Suzuki-type CdNa6Cl8, H interstitial by DD-RSH-CAM => transition level above valence band (+1/-1) 5.31 eV, transition level below conduction band (+1/-1) 2.79 eV
orthorhombic yttrium fluoride, Li interstitial by DD-RSH-CAM (remark: further charges may be stable) => zero phonon line (hole capture at charge 0) 11.69 eV, relaxation energy (hole capture at charge 0) 1.62 eV, mean phonon energy (hole capture at charge 0) 52 meV, lower bound on the Huang Rhys factor (hole capture at charge 0) 31.4, classical barrier to nonradiative capture (hole capture at charge 0) 15.66 eV, emission peak if radiative (hole capture at charge 0) 10.07 eV
RbZn4B3O9 in P2/c, (101) surface plane, terminated by 2 O, with Zn and B beneath by r²SCAN => outer atoms move out from slab middle (O) -0.18 Å
Sr3P6O6N8 in P-3, substitutional Li on the Sr site, Wyckoff position 2d (1/3, 2/3, 0.12), in equilibrium with the host's decomposition products by r2SCAN with HSE06 band edges (remark: further charges may be stable) => formation energy with Fermi level in mid gap 0.99 eV
MoBaOF4 in Pbcm, (110) surface plane, F-terminated, with Ba beneath by r2SCAN+U => filled surface states above valence top 0.36 eV, tensile surface stress averaged over directions 0.1 N/m
V2MnAg2SrO8 in C2/c, (001) surface plane, terminated by a half layer of SrO2, with V beneath by r2SCAN+U => surface energy 0.71 J/m²
Al2Sr2O5 in Ima2, Al self-interstitial by r2SCAN with HSE06 band edges (remark: further charges may be stable) => emission width at 300 K (hole capture at charge +1) 0.91 eV
vanadium pentoxide (V2O5) in Cc, vanadium self-interstitial by r2SCAN with HSE06 band edges => unpaired electrons (charge +5) 0.00, unpaired electrons (charge +4) 1, unpaired electrons (charge +3) 2
Cd5SeS4 in R3m, S self-interstitial by r2SCAN+rVV10 with HSE06 band edges => transition level above valence band (+1/0) 0.31 eV, transition level below conduction band (+1/0) 1.40 eV
SnBa3P3 in P21/c, substitutional C on the P site, Wyck. 4e, frac. coords [0.17, 0.13, 0.43] by r2SCAN+rVV10 with HSE06 band edges => transition level above valence band (0/-1) 0.33 eV, transition level below conduction band (0/-1) 1.04 eV
Ca5SrO6 in C2/m, substitutional La on the Sr site by r2SCAN with HSE06 band edges => transition level above valence band (+1/0) 5.16 eV, transition level below conduction band (+1/0) 0.03 eV
ferroelectric orthorhombic zirconia, Cu interstitial, optimal growth conditions for forming the defect by r2SCAN with HSE06 band edges (remark: further charges may be stable) => formation energy with Fermi level in mid gap 3.08 eV